DFT results

intermetallic ZrPtGa (P-62m), (30-32) facet by r2SCAN => WF 4.00 eV
AcSnGe (actinium tin germanide) (Imma), (001) facet by r2SCAN => WF 4.26 eV
Pt5Cu2Si (platinum copper silicide) (Pbam), (201) facet by r2SCAN => WF 5.34 eV
CsHf2Te3Se (P21/m), (001) facet by r2SCAN+rVV10 => WF 0.77 eV
Nb5N6 (niobium nitride) (P63/mcm), (10-12) facet by r2SCAN => WF 3.36 eV
FeCo2Si3 (iron cobalt silicide) (P212121), (100) facet by r2SCAN => WF 4.58 eV
intermetallic Pt3AuPb4 (P-3m1), (10-10) facet by r2SCAN => WF 3.98 eV
Ni6PdSi (nickel palladium silicide) (P4/mmm), (112) facet by r2SCAN => WF 4.93 eV
intermetallic TaFeCo (Imma), (211) facet by r2SCAN => WF 4.43 eV
Ta2InC (P63/mmc), (0001) surface by r2SCAN => WF 4.04 eV
Mg2Cu3Ge (magnesium copper germanide) (P63/mmc), (10-10) facet by r2SCAN => WF 4.68 eV
Ni2As (Cmc21), (130) surface, no spin by r2SCAN => WF 4.85 eV
AgBi2Te4 (silver bismuth telluride) (R-3m), (0001) facet by LDA => WF 5.23 eV
Pt2Al3 (P-3m1), (11-20) surface by r2SCAN => WF 4.88 eV
intermetallic ScNiGa2 (Cmcm), (112) facet, nonmagnetic calculation by r2SCAN => WF 4.27 eV
CdAlO2 (cadmium aluminum oxide) (R-3m), (01-15) facet by r2SCAN+U => WF 4.30 eV
ThHfN2 (thorium hafnium nitride) (R-3m), (10-17) facet by r2SCAN => WF 2.39 eV
cubic Laves phase GdAl2, (311) facet by r2SCAN => WF 3.62 eV
intermetallic Fe4Co5 (I4/mmm), (211) facet by r2SCAN => WF 4.39 eV
Zr3Tl2C2 (zirconium thallium carbide) (P63/mmc), (0001) facet by PBEsol => WF 4.33 eV
La2InGe2 (lanthanum indium germanide) (P4/mbm), (100) facet by r2SCAN+rVV10 => WF 3.62 eV
BaEuO2 (R-3m), (10-11) surface by r2SCAN => WF 2.66 eV
Zr6As5N2H2 (R-3m), (0001) surface by r2SCAN+D4 => WF 2.04 eV
ZrNi4Sb2 (zirconium nickel antimonide) (P42/mnm), (210) facet, nonmagnetic calculation by LDA => WF 4.33 eV
Ni3B (trinickel boride) (Pnma), (011) facet, nonmagnetic calculation by r2SCAN => WF 4.80 eV
NbAs (niobium monoarsenide) (P4/nmm), (001) facet by r2SCAN => WF 4.33 eV
intermetallic TiRu3Ga3 (Cmcm), (010) facet by r2SCAN => WF 3.58 eV
Sc2GaAs (scandium gallium arsenide) (Cmcm), (010) facet by r2SCAN => WF 4.07 eV
intermetallic LiCuAl (P-3m1), (10-10) facet by r2SCAN => WF 3.02 eV
intermetallic Ti2Re3Al (P63/mmc), (0001) facet by r2SCAN => WF 4.01 eV
intermetallic V3Ni9Cu3Zn (P21/m), (001) facet, nonmagnetic calculation by r2SCAN => WF 4.86 eV
YPd4Cu6Au2 (Immm), (100) surface by r2SCAN => WF 4.40 eV